With r²SCAN+D3, we obtain for Lu₃H₂O₃I [R3m, No. 160] a magnetic moment of 0.0 μB per atom. Calculations on RbSnBr₃ [Imma, No. 74] with r²SCAN+rVV10 yield a magnetic moment of 0.0 μB per atom. Calculations on BaPtCl₆ [R3̄m, No. 166] with r²SCAN+D3 yield a magnetic moment of 0.0 μB per atom. Calculations on TiAsTe [Immm, No. 71] with rev-vdW-DF2 yield a magnetic moment of 0.0 μB per atom. Calculations on NaCdO(OH) [Cmcm, No. 63] with r²SCAN+rVV10 yield a magnetic moment of 0.0 μB per atom. With r²SCAN, we obtain for CaFe2O4-type SrSc₂O₄ a magnetic moment of 0.0 μB per atom. Calculations on Cs₂NaCoCl₆ [Fm3̄m, No. 225] with r²SCAN+rVV10 yield a magnetic moment of 0.0 μB per atom. With r²SCAN, we obtain for Rb₃V₅O₁₄ [P31m, No. 157] a magnetic moment of 0.0 μB per atom. With r²SCAN+D4, we obtain for Cu₂NbCl₇ [P1, No. 1] a magnetic moment of 0.0 μB per atom. With r²SCAN+rVV10, we obtain for Na₃RhF₆ [Fm3̄m, No. 225] a magnetic moment of 0.0 μB per atom. With r²SCAN, we obtain for TlAcSe₂ [P6₃/mmc, No. 194] a magnetic moment of 0.0 μB per atom. Calculations on MgBeF₄ [C2/m, No. 12] with r²SCAN yield a magnetic moment of 0.0 μB per atom. With r²SCAN+rVV10, we obtain for W₂O₂Cl₃F [Cm, No. 8] a magnetic moment of 0.0 μB per atom. With HSE06, we obtain for KTaN2 [I-42d] a magnetic moment of 0.0 μB per atom. With HSE06, we obtain for perovskite KMgF3 [Pm-3m] a magnetic moment of 0.0 μB per atom. With r²SCAN, we obtain for ordered K₀.₅Na₀.₅BeSb [P6̄m2, No. 187] a magnetic moment of 0.0 μB per atom.